formula; space group; theory; result; expt.
triclinic Na6HfF12; P-1; r²SCAN shifted to the HSE06 gap; "refractive index at 589 nm (at 44° from c) 1.40; refractive index at 589 nm (at 46° from a) 1.54; refractive index at 589 nm (at 37° from b) 3.71"; -
monoclinic Rb2AgAu3I8; C2/c; r²SCAN+rVV10 shifted to the HSE06 gap; "refractive index at 589 nm (at 27° from a) 1.86; refractive index at 589 nm (along b) 2.30; refractive index at 589 nm (at 15° from c) 2.15"; -
trigonal Li4AgCl5; P3m1; r²SCAN shifted to the HSE06 gap; "refractive index at 589 nm (across c) 1.65; refractive index at 589 nm (along c) 1.67"; -
orthorhombic K8Bi2Te; Immm; r²SCAN shifted to the HSE06 gap + SOC; "refractive index at 589 nm (along a) 2.55; refractive index at 589 nm (along b) 2.85; refractive index at 589 nm (along c) 2.81"; -
Bi(HSeO3)(SeO3); Cmc21; r²SCAN shifted to the HSE06 gap + SOC; "refractive index at 589 nm (along a) 2.01; refractive index at 589 nm (along b) 1.85; refractive index at 589 nm (along c) 1.91"; -
hexagonal W2TeSe3; P-6m2; r²SCAN+rVV10 shifted to the HSE06 gap; "refractive index at 589 nm (across c) 4.41; refractive index at 589 nm (along c) 3.45"; -
monoclinic MgNiP4O12; C2/c; r²SCAN+U shifted to the HSE06 gap; "refractive index at 589 nm (nearly perpendicular to the bc plane) 1.61; refractive index at 589 nm (along b) 1.62; refractive index at 589 nm (at 9° from c) 1.64"; -
orthorhombic K2Nd(NO3)5·2H2O; Fdd2; r²SCAN shifted to the HSE06 gap; "refractive index at 589 nm (along a) 1.66; refractive index at 589 nm (along b) 1.57; refractive index at 589 nm (along c) 1.61"; -
In6IrO12; R-3; r²SCAN shifted to the HSE06 gap; "refractive index at 589 nm (across c) 3.09; refractive index at 589 nm (along c) 2.74"; -
orthorhombic CsFe2F6; Pnma; r²SCAN+U shifted to the HSE06 gap; "refractive index at 589 nm (along a) 1.59; refractive index at 589 nm (along b) 1.58; refractive index at 589 nm (along c) 1.62"; -
orthorhombic Sm2GaSbO7; Imma; r²SCAN shifted to the HSE06 gap; "refractive index at 589 nm (along a) 2.03; refractive index at 589 nm (along b) 2.00; refractive index at 589 nm (along c) 2.01"; -
rhombohedral Cs3K3HgF8; R-3m; r²SCAN shifted to the HSE06 gap; "refractive index at 589 nm (across c) 1.49; refractive index at 589 nm (along c) 1.48"; -
tetragonal Cd2PCl; I-42d; r²SCAN+rVV10 shifted to the HSE06 gap; "refractive index at 589 nm (across c) 2.68; refractive index at 589 nm (along c) 2.78"; -
monoclinic Na2PdBr6; P21/c; r²SCAN+rVV10 shifted to the HSE06 gap; "refractive index at 589 nm (at 47° from a) 3.97; refractive index at 589 nm (along b) 4.08; refractive index at 589 nm (at 13° from c) 4.24"; -
orthorhombic AuAlSe2; Ibam; r²SCAN+rVV10 shifted to the HSE06 gap; "refractive index at 589 nm (along a) 2.91; refractive index at 589 nm (along b) 2.67; refractive index at 589 nm (along c) 3.10"; -
hexagonal Tl3POS3; P63; r²SCAN+rVV10 shifted to the HSE06 gap; "refractive index at 589 nm (across c) 2.59; refractive index at 589 nm (along c) 2.51"; -
orthorhombic CuBrCl; Cmc21; r²SCAN+rVV10 shifted to the HSE06 gap; "refractive index at 589 nm (along a) 3.38; refractive index at 589 nm (along b) 2.01; refractive index at 589 nm (along c) 2.30"; -
monoclinic C8H6Cl2Cu2N4; P21/c; r²SCAN+rVV10 shifted to the HSE06 gap; "refractive index at 589 nm (at 18° from c) 2.07; refractive index at 589 nm (along b) 2.54; refractive index at 589 nm (at 43° from a) 2.05"; -
tetragonal Rb2MgI2Cl2; I4/mmm; r²SCAN+rVV10 shifted to the HSE06 gap; "refractive index at 589 nm (across c) 1.80; refractive index at 589 nm (along c) 1.85"; -
monoclinic SrF3; P21/m; r²SCAN shifted to the HSE06 gap; "refractive index at 589 nm (perpendicular to the ab plane) 1.45; refractive index at 589 nm (along b) 1.46; refractive index at 589 nm (along a) 2.22"; -
rhombohedral LiErS2; R-3m; r²SCAN shifted to the HSE06 gap; "refractive index at 589 nm (across c) 2.45; refractive index at 589 nm (along c) 2.34"; -
Er2SiAt2; P-3m1; r²SCAN+rVV10 shifted to the HSE06 gap; "refractive index at 589 nm (across c) 2.05; refractive index at 589 nm (along c) 3.37"; -
monoclinic Si; Cm; r²SCAN shifted to the HSE06 gap; "refractive index at 589 nm (at 15° from c) 3.73; refractive index at 589 nm (at 11° from a) 3.85; refractive index at 589 nm (along b) 3.87"; Si (Fd-3m): refractive index 3.42 (at 4000 nm)
monoclinic LiCuMg2O4; C2/c; r²SCAN shifted to the HSE06 gap; "refractive index at 589 nm (at 56° from c) 1.97; refractive index at 589 nm (at 16° from a) 2.64; refractive index at 589 nm (along b) 2.68"; -